Computed values

Formula	Symmetry	System	Method	Result	measured
Ca$_3$NbO$_5$	P2$_1$/c, #14	-	r2SCAN	calculated band gap 1.22 eV	-
RuSnSi$_2$As$_5$	Pca2$_1$, #29	-	r2SCAN+rVV10	cell volume per atom 20.6 Å^3/atom	-
(1 1 0) Mg$_9$Sb$_4$As$_2$ surface	C2/m, #12	-	r2SCAN+rVV10	E$_{surf}$ 0.65 J/m^2	-
BaMn$_3$Se$_4$	P6$_5$22, #179	-	r2SCAN	calculated band gap 2.20 eV	-
S	R-3	(10-11) surface	r2SCAN+rVV10	E$_{surf}$ 0.15 J/m^2	-
K$_2$MnO$_4$ (potassium manganate(VI))	Pnma, #62	-	r2SCANh	E$_{form}$ -1.68 eV per atom	formation enthalpy -1180 kJ/mol, or -1.747 eV/atom (orthorhombic)
MgCrP	R$\bar{3}$m, #166	-	r2SCAN	mass density 3.32 g/cm3; decomposition energy (negative if stable) 205 meV per atom; cohesive energy 3.25 eV per atom	-
Sr$_2$ZnI$_6$	Pc, #7	-	r2SCAN	mass density 4.47 g/cm3; decomposition energy (negative if stable) 69 meV per atom; cohesive energy 2.87 eV per atom	-
AgCo(SeO$_3$)$_2$	P2$_1$/c, #14	-	r2SCAN+U	K$_0$ 78 GPa	-
Al2Te2S	Cc	-	r2SCAN+rVV10	mass density 3.84 g/cm3; decomposition energy (negative if stable) 22 meV per atom; cohesive energy 3.87 eV per atom	-
Li$_4$Pm$_2$TlAl	R$\bar{3}$m, #166	-	r2SCAN	E$_{form}$ -0.28 eV per atom	-
Gd$_3$Sc$_5$O$_{12}$	Ia$\bar{3}$d, #230	-	r2SCAN	cell volume per atom 13.3 Å^3/atom	-
Mg3SbO	Pm-3m	-	r2SCAN+rVV10	shear modulus G 22.8 GPa; Young's modulus E 62 GPa	-
Pb$_8$Ti$_8$O$_{23}$	Pm, #6	-	r2SCAN+U	net spin moment 0.00 Bohr magnetons per atom	-
Ta3Te5	C2/m	-	r2SCAN+rVV10	cell volume per atom 26.6 Å^3/atom	-
ThHf$_2$Fe$_9$	P6$_3$/mmc, #194	-	r2SCAN	K$_0$ 142 GPa	-